DFT results

Ge2Mg2S3Te (Cm) by GGA-PBEsol -> mass density 4.201 g/cm³, average distance from each atom to its closest neighbor 2.559 Å, lattice constant a 12.89 Å, b-axis lattice constant 3.842 Å, cell length c 6.738 Å, β (conventional cell) 98.22 °